{"compound": "Mo4Te7Se", "space_group": "Cm, No. 8", "system": "biaxially strained by -2.4% in the (100) plane", "method": "LDA", "calculated band gap [eV]": 0.7}
{"compound": "C4H5N3Se5", "space_group": "P-1, No. 2", "method": "LDA", "calculated band gap [eV]": 1.1}
{"compound": "CoCu6Al7 intermetallic", "space_group": "P2/m, No. 10", "system": "biaxially strained by -1.5% in the (001) plane", "method": "PBEsol", "volume [A^3/atom]": 12}
{"compound": "Ti8C2N3", "space_group": "C2/m, No. 12", "system": "biaxially strained by +0.75% in the (001) plane", "method": "r2SCAN", "maximum distance from N to its first-shell neighbors [Å]": 2.114, "strain perpendicular to the (001) plane [%]": -0.460}
{"compound": "Ba2BiPbS6", "space_group": "P4/mmm", "method": "r2SCAN", "optical reflectivity at a wavelength of 589 nm [%]": 20.87, "refractive index n (λ = 589 nm)": 2.198, "refractive index n (λ = 193 nm)": 1.431, "193 nm extinction coefficient": 1.685}
{"compound": "AgPbOBr", "space_group": "P4/nmm, No. 129", "method": "HISS", "calculated direct band gap [eV]": 1.633}
{"compound": "CuAuSn intermetallic", "space_group": "I4/mmm, No. 139", "method": "HSE06", "volume [A^3/atom]": 18}
{"compound": "LaAs2O4I", "space_group": "P4/mmm, No. 123", "method": "MACE-MPA-0 (machine-learned potential)", "ΔH_f [eV atom⁻¹]": -1.7}
{"compound": "BaMg2Si2O7", "space_group": "C2/c, No. 15", "method": "r2SCAN", "minimum optical phonon frequency ω_min at the Γ point (imaginary modes negative) [1/cm]": 53.45, "average high-frequency dielectric constant": 2.743, "long-wavelength index of refraction (isotropic average)": 1.656}
{"compound": "Ba3NaMg4 intermetallic", "space_group": "P4/mmm, No. 123", "system": "lattice parameters set to Ba3SrMg4 values", "method": "HSE12s", "N(E) within ~0.2 eV of E_F [states/eV per atom]": 0.758}
{"compound": "scandium zinc gallium oxide ScZnGaO4", "space_group": "R3m, No. 160", "system": "biaxially strained by +1.2% in the (0001) plane", "method": "r2SCAN", "strain energy [meV per atom]": 2.931, "mean biaxial stress (tension positive) [GPa]": 3.540}
{"compound": "MnCr2GeSe6", "space_group": "R3, No. 146", "method": "TM", "calculated band gap [eV]": 0.0}